Computed values

RPBE//rev-vdW-DF2 predicts that the *MoO(N(CH3)2) → *Mo(N(CH3)2) + *O step on molybdenum (110) (remark: this method puts whole depositions too far uphill) has a surface reaction energy ΔE, each adsorbate in its own cell of -0.02 eV.
rev-vdW-DF2 gives cleavage of fluorine from surface-bound SiClF2, with SiClF and F both staying adsorbed, on Mo5Si3(110) terminated by silicon (remark: not checked against measurements) a surface reaction energy ΔE, each adsorbate in its own cell of 0.13 eV.
optB88-vdW//rev-vdW-DF2 predicts that SiI2CH2CHCH2* -> SiICH2CHCH2* + I* on IrSi(011) with Si termination, in the b < a < c setting (remark: not checked against measurements) has a surface reaction energy ΔE, each adsorbate in its own cell of -0.48 eV.
r²SCAN+rVV10 gives the reaction Hf(NEtMe)4 → HfC12H32N4(H)* (in which the surface's O-H bond parts, with what it took from the surface in brackets; Hf(NEtMe)4 = tetrakis(ethylmethylamido)hafnium) at a full inhibitor layer of butylphosphonic acid (bound by BuPO3H2 + OH* → PC4H10O3* + H2O; 3.3 per nm²) on amorphous HfO2 with 6.7 OH per nm² (1.19 nm² cell) (remark: not checked against measurements; one patch of a glass that a learned potential made) a final-state energy with products adsorbed, relative to reactants at infinite separation of -0.06 eV.
rev-vdW-DF2//r²SCAN+rVV10 gives the reaction HfCp(NMe2)3 → C11H22HfN3* + H* (by C-H scission; HfCp(NMe2)3 = (cyclopentadienyl)tris(dimethylamido)hafnium) at a full inhibitor layer of 3-hexyne (bound by hexyne → C6H9* + ½ H2; 3.4 per nm²) on bare W(110) (1.48 nm² cell) (remark: not checked against measurements; a product has no bond to the surface, and might desorb) a final-state energy with products adsorbed, relative to reactants at infinite separation of 0.47 eV.
RPBE//rev-vdW-DF2 gives bond scission in SiH2* yielding SiH* + H* on hexagonal MoSi2(10-11) terminated by Si atoms (remark: not checked against measurements) a surface reaction energy ΔE, each adsorbate in its own cell of -0.53 eV.
r²SCAN+rVV10//rev-vdW-DF2 gives cleavage of hydrogen from surface-bound CH3CHCH3, with CH3CCH3 and H both staying adsorbed, on tetragonal WSi2(112) terminated by silicon (remark: not checked against measurements) a surface reaction energy ΔE, each adsorbate in its own cell of 0.53 eV.
rev-vdW-DF2 gives AlHCl(ads) → AlCl(ads) + H(ads) on CoAl(110) with mixed Al/Co termination (remark: this method puts whole depositions too far uphill) a surface reaction energy ΔE, each adsorbate in its own cell of -0.17 eV.
r²SCAN+rVV10 predicts that the reaction Si-CH3 + HF → Si-F + CH4 of one molecule with one Si-CH3 bond in amorphous hydrogenated silicon carbide (a-SiC:H) containing 42 at.% hydrogen (Si40C44H60 model) (at one 1.89 Å bond picked for a low product, with the attacked Si bonded to 4 C, and the leaving C to 3 H and 1 Si at angles of 104°, 109° and 122° to the bond) (remark: this method missed its lab check on reaction energies; the glass is a bond-switching model) has an E_products − E_reactants (free molecule and empty glass as reactants, byproduct removed to the gas phase) of -1.87 eV.
optB88-vdW//r²SCAN+rVV10 gives the reaction HfCl4 → HfCl3* + Cl* at a full inhibitor layer of acetylacetone (enol) (bound by Hacac → C5H7O2* + ½ H2; 2.7 per nm²) on pristine Co(0001) (surface cell area 1.47 nm²) (remark: not checked against measurements; the inhibitors move aside, over an unknown barrier) a final-state energy with products adsorbed, relative to reactants at infinite separation of -1.02 eV.
PBE0-D3(BJ) on r²SCAN+rVV10 geometries gives the reaction Si-O + HF → Si-F + H-O of one molecule with one Si-O bond in amorphous phase of Zn2SiO4 (one site selected for a low-lying product, d(Si–O) = 1.65 Å, attacked Si with 4 O neighbors, leaving O with 1 Si and 2 Zn, ∠ at O = 119° and 123° from this bond) (remark: the same calculation in r2SCAN+rVV10 missed its lab check on reaction energies; a learned potential made the glass; other bonds change too; the search is unsure in glasses with a metal; the molecule splits at another bond first) a reaction energy relative to the gas-phase molecule and the pristine glass (negative = exothermic) of -0.97 eV.
r²SCAN+rVV10//rev-vdW-DF2 gives the reaction HCOOH* + F* → HCOO* + HF* on Ir(111) (remark: not checked against measurements) a surface reaction energy ΔE, each adsorbate in its own cell of -0.54 eV.
rev-vdW-DF2 predicts that the reaction COOH* → CO* + OH* on Ni/Si-terminated NiSi(010) (axes b < a < c) (remark: not checked against measurements) has a surface reaction energy ΔE, each adsorbate in its own cell of -0.65 eV.
r²SCAN on r²SCAN+rVV10 geometries gives the reaction Si-O + HBr → Si-Br + H-O of one molecule with one Si-O bond in organosilicate glass (SiCOH) with CH2 as a quarter of its bridges (modelled as Si32C16O48H32) (lowest found in a search over such bonds) (remark: the same calculation in r2SCAN+rVV10 missed its lab check on reaction energies; the glass is a bond-switching model) a reaction energy relative to the gas-phase molecule and the pristine glass (negative = exothermic) of 0.26 eV.
optB88-vdW//rev-vdW-DF2 gives the reaction SiCl3CH3* → CH3* + SiCl3* on Ru(0001) (remark: not checked against measurements) a surface reaction energy ΔE, each adsorbate in its own cell of -1.22 eV.
r²SCAN+rVV10//rev-vdW-DF2 gives the reaction Ti(C6H6)2* → Ti(cyclo[CCHCHCHCHCH])(C6H6)* + H* on Si-terminated TiSi(210) (axes b < c < a) (remark: this method puts whole depositions too far uphill) a surface reaction energy ΔE, each adsorbate in its own cell of -0.58 eV.